Computed values

InGaZnO4 (P2/m), Zn on Ga's site next to interstitial H, Ga and Zn ordered in rows, charge +1, spin 1/2, about C1 symmetry, nucleus: Ga with 5 O at 1.85 to 2.14 Å, 1.94 Å from the atom with the most spin | HSE06 (remark: the isotropic part lacks core polarization) | smallest-magnitude principal value of the ⁶⁹Ga hyperfine tensor -65.7 MHz | ⁶⁹Ga principal hyperfine coupling constant (second largest in magnitude) -67.7 MHz | largest-magnitude principal value of the ⁶⁹Ga hyperfine tensor -69.6 MHz
beta-Ga2O3 (C2/m), N on O's site next to a vacancy of O, charge +2, spin 1/2, on the O site with 4 Ga at a mean 2.01 Å and the O site with 3 Ga at a mean 1.87 Å, about C1 symmetry, nucleus: Ga with 3 O at 1.84 to 1.87 Å and 1 N at 1.89 Å, 1.89 Å from the atom with the most spin | HSE06 (remark: the isotropic part lacks core polarization) | smallest-magnitude principal value of the ⁶⁹Ga hyperfine tensor -115 MHz | ⁶⁹Ga principal hyperfine coupling constant (second largest in magnitude) -123 MHz | largest-magnitude principal value of the ⁶⁹Ga hyperfine tensor -125 MHz
hexagonal GaN, vacancy–Fe defect pair (v_{Ga}–Fe_{Ga}), charge -3, spin 5/2, about C1 symmetry, nucleus: Ga with 4 N at 1.86 to 1.98 Å, 3.13 Å from the atom with the most spin | HSE06 (remark: the isotropic part lacks core polarization) | smallest-magnitude principal value of the ⁶⁹Ga hyperfine tensor 15.7 MHz | ⁶⁹Ga principal hyperfine coupling constant (second largest in magnitude) 16.4 MHz | largest-magnitude principal value of the ⁶⁹Ga hyperfine tensor 20.9 MHz
zinc-blende GaAs (F-43m), interstitial C, charge +1, spin 1/2, about C2v symmetry, nucleus: Ga with 4 As at 2.44 to 2.45 Å, 7.33 Å from the atom with the most spin, mean of 4 alike | HSE06 (remark: the isotropic part lacks core polarization) | smallest-magnitude principal value of the ⁶⁹Ga hyperfine tensor 6.89 MHz | ⁶⁹Ga principal hyperfine coupling constant (second largest in magnitude) 7.11 MHz | largest-magnitude principal value of the ⁶⁹Ga hyperfine tensor 9.11 MHz